compound, space group, method, "⟨d_NN⟩ (Sr site, 12-fold coordination) [Å]"
Sr2UP2O10, C2/m, r2SCAN, 2.873